Computed values

crystal	symmetry	system	theory	result
Sn2SiGe2	R3m, rhombohedral	under 4 GPa pressure	rev-vdW-DF2	density of states within about 0.2 eV of the Fermi level 0.123 states/eV per atom
CaCd2Ag2	I4/mmm, tetragonal	lattice parameters set to CaAu2Ag2 values	MS-B86bl	density of states within about 0.2 eV of the Fermi level 0.445 states/eV per atom
CrB-type YSi	-	(100)-plane biaxial strain: -1.5%	TPSS	density of states within about 0.2 eV of the Fermi level 0.506 states/eV per atom; mean Fermi velocity 4.522 10⁵ m/s
Ta3NbCo2	Fmm2	-	LDA (VWN)	density of states within about 0.2 eV of the Fermi level 0.865 states/eV per atom
SrPbFeBiO6	F-43m, cubic	lattice parameters set to SrPbFeNbO6 values	DFT-PBEsol	density of states within about 0.2 eV of the Fermi level 0.375 states/eV per atom; spin polarisation near the Fermi level -84.47 %; largest spin moment on one atom 2.212 μB
GeHgSe2	R3m, rhombohedral	-	TPSS	density of states within about 0.2 eV of the Fermi level 0.225 states/eV per atom; mean Fermi velocity 2.668 10⁵ m/s
Ti2Ag	I4/mmm	-1% uniaxial strain along [100]	rSCAN	density of states within about 0.2 eV of the Fermi level 0.659 states/eV per atom; mean Fermi velocity 3.456 10⁵ m/s; energy relative to the unstrained cell 0.604 meV/atom; uniaxial stress, positive in tension -1.081 GPa
Ni2In3	P-3m1, trigonal	-	r²SCAN+rVV10	density of states within about 0.2 eV of the Fermi level 0.309 states/eV per atom
1T-PtSe2	P-3m1	-	r²SCAN+rVV10	density of states within about 0.2 eV of the Fermi level 0.140 states/eV per atom
Ru	-	under uniaxial strain of +1% in the [1-100] direction	DFT-HSE06	density of states within about 0.2 eV of the Fermi level 0.628 states/eV per atom; mean Fermi velocity 8.169 10⁵ m/s; energy relative to the unstrained cell 2.522 meV/atom; uniaxial stress, positive in tension 5.884 GPa
MgCu4S3Te2	R3m, rhombohedral	-	DFT-HSE06	density of states within about 0.2 eV of the Fermi level 0.594 states/eV per atom
NiZnTe	P4/nmm, tetragonal	-	HISS	density of states within about 0.2 eV of the Fermi level 0.081 states/eV per atom
BaLaTi2O6	P4/mmm, tetragonal	-	DFT-PBEsol	density of states within about 0.2 eV of the Fermi level 0.257 states/eV per atom; shear modulus (Hill average) 103.6 GPa; Young's modulus (Hill average) 262.9 GPa; elastic constant C11 334.7 GPa; elastic constant C12 119.2 GPa; elastic constant C13 110.9 GPa
BaNa2Y	P4/mmm, tetragonal	lattice parameters set to BaCa2Y values	DFT-r2SCAN	density of states within about 0.2 eV of the Fermi level 1.609 states/eV per atom; mean Fermi velocity 2.468 10⁵ m/s; Drude plasma energy (mean over directions) 3.002 eV; Drude plasma energy (in the basal plane) 3.043 eV; Drude plasma energy (along c) 2.919 eV; resistivity times mean free path, ρλ (mean over directions) 18.62 10⁻¹⁶ Ω m²
MoNi2	Cmcm	-	optB88-vdW	density of states within about 0.2 eV of the Fermi level 0.592 states/eV per atom
NbTiAl	Imma, orthorhombic	lattice parameters set to NbVAl values	DFT-HSE06	density of states within about 0.2 eV of the Fermi level 0.672 states/eV per atom